Calculated properties

1. InAuPt2 in No. 47: DFT-r2SCAN Pt 5d PDOS at E_F (states/eV/Pt atom) 0.20, Au 5d PDOS at E_F (states/eV/Au atom) 0.10, In 5s PDOS at E_F (states/eV/In atom) 0.040, In 5p PDOS at E_F (states/eV/In atom) 0.19
2. ZrNi4P2 in P42/mnm: DFT-r2SCAN lightness (L*) 72, a* value 2, CIELAB b* 1, chroma (C*_ab) 2